- ScNbN2Br2 (P2/c): r2SCAN+rVV10 density 4.47 g/cm³, energy above competing phases 31 meV/atom, cohesive energy 5.54 eV/atom
- FeO2 (P42/mnm): r2SCAN free energy of the step from OH to O 1.95 eV, free energy of adsorbed OH 1.93 eV, distance from 1.6 eV of the free energy of the step from OH to O 0.35 eV